Calculated properties

DFT-r2SCAN run on Sc2V2Ge2N (I4/mmm), Sn substituting for Ge, 1 in 10 (remark: doubtful: the cells may differ in a second way, such as a distortion that only some of them made, so their differences needn't come from the stated change) finished: lattice constant a = 3.922 Å, lattice constant c = 14.09 Å, mean distance from the doped site to its 9 nearest neighbours = 2.913 Å, change in volume per atom = 1.653 %
DFT-PBEsol run on AgLa8Rh5 (I-4), Ir on the Rh site (IrRh) (site 2 of 2), site fraction 1/10 finished: density of states within about 0.4 eV of the Fermi level = 0.623 states/eV per atom
DFT-PBEsol run on NiTi martensite(001) surface, d_slab = 13.9 Å finished: surface energy = 1.95 J/m²
r2SCAN+D3(BJ)-ATM+SOC run on C2Hf3S2Sc(11-20) surface (P3m1), d_slab = 8.4 Å finished: work function = 3.38 eV
DFT-r2SCAN run on AlTi5Zn4 (P4/mmm) finished: lattice constant a = 2.804 Å, lattice constant c = 19.77 Å, density = 5.638 g/cm³, mean distance to the nearest neighbour = 2.786 Å, mean distance from Al to its 12 nearest neighbours = 2.844 Å
TPSS run on Ag2CdSnS2Se2 (Fmm2), O substituting for S, 1 in 8 (remark: doubtful: it includes the strain energy of another functional's geometry) finished: substitution energy = -0.55 eV
DFT-PBEsol run on AgIn2PSe2 (I-4m2) finished: lowest optical phonon at the zone centre (negative if imaginary) = 30.97 cm⁻¹
DFT-PBEsol run on AlOZr3 (Cmcm), neutral vacancy on the Zr sublattice (VZr) (15-fold site), 30-atom supercell finished: density of states within about 0.4 eV of the Fermi level = 0.663 states/eV per atom